## BiNbSe4 (space group P-6m2), -2.4% (0001) biaxial strain
PBE+D3(BJ) results
DOS within ~0.2 eV of E_F: 0.835 states/eV per atom
energy difference ΔE with respect to the unstrained lattice: 9.505 meV atom⁻¹
mean in-plane stress σ_∥ (positive = tensile): -2.829 GPa

## KLaHfNbO6 (space group F-43m)
PBEsol results
DOS within ~0.2 eV of E_F: 0.249 states/eV per atom

## KLaSi4 (space group Pmmm)
LDA results
DOS within ~0.2 eV of E_F: 0.335 states/eV per atom

## WNbS3Se, sheet, uniaxial ΔL/L_0 = +1.5% along the in-plane direction orthogonal to a shortest lattice vector
LDA results
DOS within ~0.2 eV of E_F: 0.518 states/eV per atom

## ReWS2Se2 (space group P3m1), at 1.5 gigapascals
WC results
DOS within ~0.2 eV of E_F: 0.451 states/eV per atom

## ordered Hf0.25Ti0.75Si (space group Pmmm)
PBEsol results
DOS within ~0.2 eV of E_F: 0.531 states/eV per atom

## PbGeCSi (space group R3m)
PBEsol results
DOS within ~0.2 eV of E_F: 0.371 states/eV per atom
Fermi-surface average of v_F: 9.182 10⁵ m/s

## shandite-type Ni3In2S2, -1.5% axial strain in the [0001] direction
PBE results
DOS within ~0.2 eV of E_F: 0.477 states/eV per atom
energy difference ΔE with respect to the unstrained lattice: 1.295 meV atom⁻¹
stress along the uniaxial loading direction (positive for tension): -1.639 GPa